First-principles data

ZrHf2Se3S3 [Cm]; LDA; theoretical band gap: 0.59 eV